Simulation summary

Task: estimate the r2SCAN on r2SCAN+rVV10 geometries result for a slab model of the monoclinic ZrO2 (001) surface (P21/c, free-standing, 6 cation layers) (2×1 cell, bare, 2 Ga on Zr sites and 1 O vacancy per 54 Å² cell, dopants in the outermost cation layer) (remark: the same calculation in r2SCAN+rVV10 missed its lab check; the doped film is only metastable with the dopants in the middle).
Answer: segregation energy from the film's middle (negative if favorable) -0.929 eV per Ga